Q: What does PET-OMat-S (machine-learned potential) give for Ti$_{2}$MnFeIr$_{2}$Al$_{2}$ [P$\bar{4}$m2]?
A: The E$_{form}$ is -0.8 eV/atom.

Task: estimate the PET-OMat-S (machine-learned potential) result for Mg$_{4}$Cd$_{4}$Te$_{3}$SSe$_{4}$ [P1].
Answer: G$_{VRH}$ 16.80 GPa, Young's modulus (Voigt–Reuss–Hill average) 42.61 GPa, VRH Poisson's ratio 0.268, longitudinal wave speed c$_{L}$ in a polycrystal 3.136 km s⁻¹, transverse wave speed c$_{T}$ in a polycrystalline solid 1.765 km s⁻¹ and elastic Debye temperature θ$_{D}$ 201.1 K

Q: What does PBEsol give for HfGeSi$_{2}$O$_{8}$ [P3] (+1.6% biaxial strain in the (0001) plane, other dimensions held)?
A: The E(ε) − E(0) is 0.773 meV atom⁻¹ and the average in-plane stress (σ$_{xx}$ + σ$_{yy}$)/2 (tensile > 0) is 0.692 GPa.

Q: What does LDA give for Y$_{2}$Mn$_{3}$CoSi$_{4}$ [P$\bar{4}$m2]?
A: The net magnetic moment μ is 0.4 μB per atom.

Q: What does HLE17 give for Al$_{5}$P$_{2}$As$_{3}$ [I$\bar{4}$m2] (at 2 GPa)?
A: The onset energy of strong light absorption (abs. coeff. 10/μm) is 3.692 eV, the reflectance R at λ = 589 nm is 23.30 %, the refractive index at a wavelength of 589 nm is 2.866, the optical constant k at λ = 589 nm is 0.000, the refractive index at a wavelength of 193 nm is 1.917 and the optical constant k at λ = 193 nm is 2.827.

Task: estimate the HSE06 result for titanite-type CaGe$_{2}$O$_{5}$ [C2/c] (-1.2% biaxial strain in the (100) plane).
Answer: calculated minimum direct band gap 4.867 eV

Q: What does r2SCAN+rVV10 give for Na$_{2}$AlH$_{5}$ [P4/mmm] (+1.2% biaxial strain in the (110) plane)?
A: The electron effective mass m* is 0.44 m_e.

Task: estimate the r2SCAN result for Ba$_{2}$Y$_{2}$Ge$_{2}$O [I4/mmm].
Answer: V/N 28 Å³ per atom

Q: What does LDA give for K2NbVS4 [P-6m2]?
A: The V/N is 18 Å³ per atom.

Q: What does PBEsol give for Ta$_{5}$Mn$_{4}$Co [P4/mmm]?
A: The C$_{13}$ is 160.9 GPa, the C$_{33}$ is 421.9 GPa, the C$_{44}$ is 82.05 GPa, the largest on-site spin moment is 1.220 Bohr magnetons, the VRH Poisson's ratio is 0.322 and the longitudinal wave speed c$_{L}$ in a polycrystal is 5.226 km s⁻¹.

Task: estimate the PET-MAD-S 1.6 (machine-learned potential) result for SrCuBi [P-6m2].
Answer: bulk modulus K 46 GPa

Task: estimate the HSE06+D3(BJ) result for 1T-titanium disulfide [P$\bar{3}$m1].
Answer: calculated minimum direct band gap 1.102 eV

Q: What does HSE06 give for SrSn$_{2}$Se$_{3}$ [Immm] (+2.4% uniaxial strain along [010])?
A: The length of lattice vector a is 4.318 angstrom, the lattice parameter b is 6.248 angstrom, the c-axis length is 12.99 angstrom, the mass per unit volume is 5.327 g cm⁻³, the average distance from each atom to its closest neighbor is 3.039 angstrom and the min. Se–1NN distance is 3.021 angstrom.

Q: What does SCAN+rVV10 give for Co3FePdNi3 [P4mm]?
A: The net magnetic moment μ is 1.4 μB per atom.

Task: estimate the MS0 result for silver aluminate [P6$_{3}$/mmc] (+2.4% biaxial strain in the (11-20) plane, other dimensions held).
Answer: median energy of optical transitions 4.708 eV, E(ε) − E(0) 16.28 meV atom⁻¹ and average in-plane stress (σ$_{xx}$ + σ$_{yy}$)/2 (tensile > 0) 9.691 GPa

Q: What does PET-OMat-S (machine-learned potential) give for Co$_{2}$NiPd [P4/nmm] (remark: without LO-TO splitting)?
A: The highest Γ-point phonon frequency is 254 cm^-1.